| formula | space group | theory | ΔHf [eV per atom] |
|---|---|---|---|
| Ge5Si3 | Pm | r²SCAN | 0.03 |